With r2SCAN, we obtain for an O atom (bonded to 1 Ga and 2 Zn at 1.80 to 1.94 Å) in amorphous Ga-Zn-O with Ga:Zn = 1:1 (defect-free, melt-quenched sample 3) (remark: such values missed their lab check; a learned potential made the glass) a ¹⁷O NMR quadrupolar coupling parameter C_Q of 5.25 MHz and an electric field gradient asymmetry parameter of 0.26.

Calculations on an O atom (bonded to 2 In and 1 Zn; 2.96 Å from the defect) at an O vacancy holding one H (charge -1; as H on metal; the missing O was bonded to 2 In and 2 Zn; nearest metals In at 1.6 Å, In at 2.0 Å, Zn at 2.1 Å, Zn at 3.2 Å and Zn at 3.5 Å) in amorphous oxide with a metal composition of In:Ga:Zn = 5:1:3 with r2SCAN (remark: such values missed their lab check; a learned potential made the glass; metals trap two of the electrons, and in HSE06 such forms are almost never as stable as charge +1; the sign means little, as η is near 1) yield a ¹⁷O NMR quadrupolar coupling parameter C_Q of -3.09 MHz and an electric field gradient asymmetry parameter of 0.94.

Calculations on an O atom (bonded to 2 In and 1 Ga at 1.81 to 2.12 Å) in amorphous In-Ga oxide (In:Ga = 2:1) (defect-free, quenched sample 7) with HSE06 on r2SCAN geometries (remark: such values missed their lab check; a learned potential made the glass) yield a ¹⁷O NMR quadrupolar coupling parameter C_Q of 5.66 MHz.

Calculations on an O atom (neighbours Zn at 2.02 Å (which has 4 O), In at 2.12 Å (5 O), In at 2.16 Å (5 O), Zn at 2.26 Å (4 O); 1.61 Å from the defect) at an O vacancy (charge +2; the missing O was bonded to 2 In and 2 Zn; nearest metals Zn at 2.1 Å, Zn at 2.2 Å, In at 2.3 Å, In at 2.8 Å and In at 3.3 Å) in amorphous In-Zn oxide (In:Zn = 1:1) with r2SCAN (remark: such values missed their lab check; a learned potential made the glass; the sign means little, as η is near 1) yield a ¹⁷O NMR quadrupolar coupling parameter C_Q of -2.98 MHz and an electric field gradient asymmetry parameter of 0.93.

With r2SCAN, we obtain for an O atom (bonded to 1 In and 3 Zn; 2.72 Å from the defect) at an O vacancy holding one H (charge -1; as H on metal; the missing O was bonded to 3 In and 2 Zn; nearest metals In at 1.8 Å, Zn at 2.1 Å, In at 2.3 Å, In at 2.8 Å and Zn at 2.9 Å) in amorphous In-Zn oxide (In:Zn = 1:2) (remark: such values missed their lab check; a learned potential made the glass; it may ionize in a larger cell; metals trap two of the electrons, and in HSE06 such forms are almost never as stable as charge +1; the sign means little, as η is near 1) a ¹⁷O NMR quadrupolar coupling parameter C_Q of -1.45 MHz and an electric field gradient asymmetry parameter of 0.95.

With HSE06 on r2SCAN geometries, we obtain for an O atom (bonded to 1 Ga and 2 Zn at 1.82 to 1.97 Å) in amorphous Ga-Zn-O with Ga:Zn = 1:5 (defect-free, melt-quenched sample 7) (remark: such values missed their lab check; a learned potential made the glass) a ¹⁷O NMR quadrupolar coupling parameter C_Q of 3.94 MHz.

With r2SCAN, we obtain for an O atom (bonded to 1 In and 3 Zn; 3.91 Å from the defect) at interstitial H (charge -1; as a hydroxyl; nearest metals Zn at 2.4 Å, Zn at 2.5 Å, Zn at 2.6 Å, Zn at 2.7 Å and In at 2.8 Å) in amorphous oxide with a metal composition of In:Ga:Zn = 1:1:2 (remark: such values missed their lab check; a learned potential made the glass; it may ionize in a larger cell; metals trap two of the electrons, and in HSE06 such forms are almost never as stable as charge +1) a ¹⁷O NMR quadrupolar coupling parameter C_Q of 4.13 MHz and an electric field gradient asymmetry parameter of 0.17.

Calculations on an O atom (bonded to 2 In and 1 Zn; 2.83 Å from the defect) at an O vacancy (charge 0; the missing O was bonded to 3 In and 1 Zn; nearest metals In at 1.2 Å, In at 2.2 Å, In at 2.4 Å, Zn at 2.6 Å and In at 3.6 Å) in amorphous In-Zn-O with In:Zn = 2:1 with LAK on r2SCAN geometries (remark: such values missed their lab check; a learned potential made the glass; it may ionize in a larger cell) yield a ¹⁷O NMR quadrupolar coupling parameter C_Q of 3.75 MHz.